Within BEEF-vdW, CuCo7 (P-6m2) is found to have a magnetic moment of 1.42 Bohr magnetons per atom. Within LDA, Ni6CuGe (P-6m2) (+3% uniaxial strain along [1-100]) is found to have a magnetic moment of 0.12 Bohr magnetons per atom.